indium gallium oxide (amorphous, 1 In per 5 Ga), O atom (bonded to 3 Ga; 2.84 Å from the defect) at an O vacancy (charge +2; the missing O was bonded to 3 Ga; nearest metals Ga at 2.1 Å, Ga at 2.4 Å, Ga at 3.0 Å, Ga at 3.1 Å and Ga at 3.6 Å) by LAK on r2SCAN geometries (remark: such values missed their lab check; a learned potential made the glass; includes a lasting rearrangement of the glass) -> nuclear quadrupole coupling constant C_Q of ¹⁷O 4.45 MHz
indium zinc oxide (amorphous, 1 In per 5 Zn), O atom (bonded to 1 In and 3 Zn; 3.64 Å from the defect) at an O vacancy (charge 0; the missing O was bonded to 1 In and 3 Zn; nearest metals Zn at 1.5 Å, Zn at 2.0 Å, Zn at 2.4 Å, In at 2.5 Å and Zn at 3.1 Å) by HSE06 on r2SCAN geometries (remark: such values missed their lab check; a learned potential made the glass) -> nuclear quadrupole coupling constant C_Q of ¹⁷O -2.75 MHz
gallium zinc oxide (amorphous, 2 Ga per 1 Zn), O atom (bonded to 2 Ga and 1 Zn at 1.87 to 2.00 Å), defect-free quenched configuration #8 by r2SCAN with semicore states (remark: such values missed their lab check; a learned potential made the glass) -> nuclear quadrupole coupling constant C_Q of ¹⁷O 2.74 MHz
amorphous multicomponent oxide with In, Ga and Zn cations in a mole ratio of 1:3:6, O atom (bonded to 1 Ga and 2 Zn; to 1 Ga and 3 Zn without the defect; 3.13 Å from the defect) at interstitial H (charge +1; as a hydroxyl; nearest metals Zn at 2.3 Å, Zn at 2.4 Å, Zn at 2.5 Å, Zn at 2.6 Å and In at 2.8 Å) by DFT-r2SCAN (remark: such values missed their lab check; a learned potential made the glass; includes a lasting rearrangement of the glass; the sign means little, as η is near 1) -> nuclear quadrupole coupling constant C_Q of ¹⁷O 4.52 MHz, asymmetry η_Q of the quadrupole coupling tensor 0.95
amorphous InGaZnO4 of low density (5.24 g/cm³), O atom (bonded to 1 In and 2 Ga; 3.73 Å from the defect) at an O vacancy with one H 3.7 Å away (charge -1; as H on metal; the missing O was bonded to 1 In and 2 Zn; the metals nearest to the vacant site are In at 1.7 Å, Zn at 1.8 Å, Zn at 1.9 Å, Zn at 2.5 Å and Zn at 3.2 Å) by DFT-r2SCAN (remark: such values missed their lab check; a learned potential made the glass; metals trap two of the electrons, and in HSE06 such forms are almost never as stable as charge +1) -> nuclear quadrupole coupling constant C_Q of ¹⁷O -5.09 MHz, asymmetry η_Q of the quadrupole coupling tensor 0.29
indium gallium oxide (amorphous, 1 In per 2 Ga), O atom (bonded to 1 In and 2 Ga; 3.49 Å from the defect) at an O vacancy (charge +2; the missing O was bonded to 1 In and 3 Ga; nearest metals Ga at 1.8 Å, Ga at 2.3 Å, In at 2.8 Å, Ga at 3.2 Å and Ga at 3.5 Å) by DFT-r2SCAN (remark: such values missed their lab check; a learned potential made the glass) -> nuclear quadrupole coupling constant C_Q of ¹⁷O 4.21 MHz, asymmetry η_Q of the quadrupole coupling tensor 0.57
amorphous In-Zn oxide (In:Zn = 2:1), O atom (bonded to 2 In and 2 Zn; 3.70 Å from the defect) at interstitial H (charge +1; as a hydroxyl; nearest metals Zn at 2.4 Å, Zn at 2.5 Å, In at 2.6 Å, Zn at 2.6 Å and Zn at 3.0 Å) by LAK on r2SCAN geometries (remark: such values missed their lab check; a learned potential made the glass) -> nuclear quadrupole coupling constant C_Q of ¹⁷O -2.54 MHz
gallium zinc oxide (amorphous, 5 Ga per 1 Zn), O atom (bonded to 3 Ga at 1.85 to 1.92 Å), defect-free quenched configuration #5 by r2SCAN with semicore states (remark: such values missed their lab check; a learned potential made the glass) -> nuclear quadrupole coupling constant C_Q of ¹⁷O 5.27 MHz
indium gallium oxide (amorphous, 3 In per 1 Ga), O atom (bonded to 4 In; 3.11 Å from the defect) at an O vacancy (charge 0; the missing O was bonded to 4 In; nearest metals In at 1.7 Å, In at 2.2 Å, In at 2.4 Å, In at 2.8 Å and In at 3.3 Å) by DFT-r2SCAN (remark: such values missed their lab check; a learned potential made the glass; it may ionize in a larger cell) -> nuclear quadrupole coupling constant C_Q of ¹⁷O 3.72 MHz, asymmetry η_Q of the quadrupole coupling tensor 0.77
indium gallium oxide (amorphous, 2 In per 1 Ga), O atom (bonded to 4 In; 3.97 Å from the defect) at an O vacancy holding two H (charge 0; as two H on metals; the missing O was bonded to 4 In; nearest metals In at 2.2 Å, In at 2.2 Å, In at 2.3 Å, In at 2.4 Å and Ga at 3.7 Å) by HSE06 on r2SCAN geometries (remark: such values missed their lab check; a learned potential made the glass; the sign means little, as η is near 1) -> nuclear quadrupole coupling constant C_Q of ¹⁷O -3.39 MHz
amorphous multicomponent oxide with In, Ga and Zn cations in a mole ratio of 1:4:1, O atom (bonded to 3 Ga; 2.48 Å from the defect) at interstitial H (charge -1; as H on metal; nearest metals Ga at 1.7 Å, Ga at 1.8 Å, Ga at 2.6 Å, Zn at 2.7 Å and In at 3.1 Å) by HSE06 on r2SCAN geometries (remark: such values missed their lab check; a learned potential made the glass; usually not the lowest form at this charge) -> nuclear quadrupole coupling constant C_Q of ¹⁷O 5.84 MHz
amorphous Ga-Zn oxide (Ga:Zn = 1:5), O atom (neighbours Ga at 1.89 Å (which has 4 O), Zn at 1.94 Å (4 O), Zn at 2.05 Å (4 O), Zn at 2.16 Å (4 O); 2.61 Å from the defect) at interstitial H (charge -1; as H on metal; nearest metals Zn at 1.7 Å, Zn at 2.0 Å, Zn at 2.4 Å, Zn at 2.5 Å and Zn at 2.9 Å) by LAK on r2SCAN geometries (remark: such values missed their lab check; a learned potential made the glass; usually not the lowest form at this charge) -> nuclear quadrupole coupling constant C_Q of ¹⁷O -3.67 MHz, asymmetry η_Q of the quadrupole coupling tensor 0.77
amorphous In-Zn oxide (In:Zn = 5:1), O atom (bonded to 2 In and 1 Zn; 3.74 Å from the defect) at an O vacancy (charge +2; the missing O was bonded to 3 In and 1 Zn; nearest metals In at 2.2 Å, In at 2.3 Å, Zn at 2.7 Å, In at 2.7 Å and In at 3.4 Å) by HSE06 on r2SCAN geometries (remark: such values missed their lab check; a learned potential made the glass) -> nuclear quadrupole coupling constant C_Q of ¹⁷O 5.00 MHz
indium zinc oxide (amorphous, 1 In per 2 Zn), O atom (bonded to 2 In and 2 Zn; 2.69 Å from the defect) at an O vacancy (charge +2; the missing O was bonded to 1 In and 3 Zn; nearest metals Zn at 2.3 Å, In at 2.4 Å, Zn at 2.8 Å, Zn at 2.9 Å and Zn at 3.0 Å) by LAK on r2SCAN geometries (remark: such values missed their lab check; a learned potential made the glass) -> nuclear quadrupole coupling constant C_Q of ¹⁷O -2.53 MHz
amorphous multicomponent oxide with In, Ga and Zn cations in a mole ratio of 1:2:1, O atom (bonded to 2 In and 2 Zn at 1.96 to 2.10 Å), defect-free quenched configuration #6 by LAK on r2SCAN geometries (remark: such values missed their lab check; a learned potential made the glass) -> nuclear quadrupole coupling constant C_Q of ¹⁷O -2.08 MHz
amorphous multicomponent oxide with In, Ga and Zn cations in a mole ratio of 3:2:1, O atom (bonded to 2 In and 1 Ga; to 3 In and 1 Ga without the defect; 2.58 Å from the defect) at an O vacancy (charge +2; the missing O was bonded to 4 In; nearest metals In at 2.3 Å, In at 2.5 Å, In at 2.6 Å, In at 2.9 Å and In at 3.2 Å) by HSE06 on r2SCAN geometries (remark: such values missed their lab check; a learned potential made the glass) -> nuclear quadrupole coupling constant C_Q of ¹⁷O 4.11 MHz
amorphous In-Ga-Zn oxide (In:Ga:Zn = 2:1:3), O atom (bonded to 2 In and 2 Zn; 3.74 Å from the defect) at an O vacancy with one H 2.2 Å away (charge -1; as H on metal; the missing O was bonded to 1 Ga and 2 Zn; the metals nearest to the vacant site are In at 1.6 Å, In at 1.8 Å, Ga at 2.5 Å, Zn at 2.6 Å and Zn at 3.2 Å) by LAK on r2SCAN geometries (remark: such values missed their lab check; a learned potential made the glass; the structure isn't a minimum in HSE06; metals trap two of the electrons, and in HSE06 such forms are almost never as stable as charge +1; includes a lasting rearrangement of the glass) -> nuclear quadrupole coupling constant C_Q of ¹⁷O 3.38 MHz
amorphous form of Ga2O3, O atom (bonded to 3 Ga at 1.85 to 1.94 Å), defect-free quenched configuration #8 by LAK on r2SCAN geometries (remark: such values missed their lab check; a learned potential made the glass) -> nuclear quadrupole coupling constant C_Q of ¹⁷O 4.75 MHz
indium zinc oxide (amorphous, 1 In per 1 Zn), O atom (bonded to 1 In and 3 Zn; 3.23 Å from the defect) at an O vacancy with one H 2.3 Å away (charge -1; as H on metal; the missing O was bonded to 1 In and 3 Zn; the metals nearest to the vacant site are In at 1.9 Å, Zn at 2.0 Å, Zn at 2.2 Å, Zn at 2.2 Å and In at 3.0 Å) by HSE06 on r2SCAN geometries (remark: such values missed their lab check; a learned potential made the glass; it may ionize in a larger cell; metals trap two of the electrons, and in HSE06 such forms are almost never as stable as charge +1) -> nuclear quadrupole coupling constant C_Q of ¹⁷O 2.54 MHz
amorphous In-Ga-Zn oxide (In:Ga:Zn = 3:1:1), O atom (bonded to 2 In and 1 Ga at 1.97 to 2.28 Å), defect-free, quenched sample 5 by LAK on r2SCAN geometries (remark: such values missed their lab check; a learned potential made the glass) -> nuclear quadrupole coupling constant C_Q of ¹⁷O -3.84 MHz
amorphous Ga-Zn oxide (Ga:Zn = 1:2), O atom (bonded to 2 Ga and 1 Zn; 3.38 Å from the defect) at an O vacancy (charge +2; the missing O was bonded to 1 Ga and 3 Zn; nearest metals Zn at 2.3 Å, Zn at 2.8 Å, Zn at 3.3 Å, Zn at 3.3 Å and Zn at 3.6 Å) by DFT-r2SCAN (remark: such values missed their lab check; a learned potential made the glass; includes a lasting rearrangement of the glass) -> nuclear quadrupole coupling constant C_Q of ¹⁷O 4.88 MHz, asymmetry η_Q of the quadrupole coupling tensor 0.44
amorphous In-Ga-Zn oxide (In:Ga:Zn = 10:1:1), O atom (bonded to 3 In and 1 Zn; 3.68 Å from the defect) at interstitial H (charge +1; as a hydroxyl; nearest metals In at 2.8 Å, Zn at 2.8 Å, In at 2.9 Å, Ga at 3.4 Å and In at 3.7 Å) by HSE06 on r2SCAN geometries (remark: such values missed their lab check; a learned potential made the glass; includes a lasting rearrangement of the glass) -> nuclear quadrupole coupling constant C_Q of ¹⁷O 1.65 MHz
gallium zinc oxide (amorphous, 1 Ga per 1 Zn), O atom (bonded to 1 Ga and 2 Zn; 3.28 Å from the defect) at interstitial H (charge -1; as a hydroxyl; nearest metals Zn at 2.5 Å, Ga at 2.5 Å, Zn at 2.5 Å, Ga at 2.6 Å and Ga at 3.0 Å) by LAK on r2SCAN geometries (remark: such values missed their lab check; a learned potential made the glass; metals trap two of the electrons; includes a lasting rearrangement of the glass) -> nuclear quadrupole coupling constant C_Q of ¹⁷O 4.69 MHz